gas-phase protolysis TaH3Cp2 + HI → TaH3CpI + CpH by ωB97X-D3(BJ) -> R_Ta–C (reacting bond in reactant 1) 2.38 Å, MBO of the reacting Ta–C bond in reactant 1 2.00, Hirshfeld partial charge on the Ta atom of the first reactant 0.25 e, d(H–I) of the reacting bond in the second reactant 1.61 Å, MBO of the reacting H–I bond in reactant 2 0.99
product complex of the gas-phase protolysis TaH3Cp2 + PH3 → TaH3(PH2)Cp + CpH, S = 0 by ωB97X-D3(BJ) -> Ta–C distance (bond broken in the reaction) 2.75 Å, tantalum-carbon bond order from Mayer analysis for the bond that the reaction breaks 0.46, H–P distance (bond broken in the reaction) 3.40 Å, hydrogen-phosphorus bond order from Mayer analysis for the bond that the reaction breaks 0.00, Ta-P internuclear distance for the bond formed in going from reactants to products 2.34 Å, Ta–P Mayer BO (bond made in the reaction) 1.53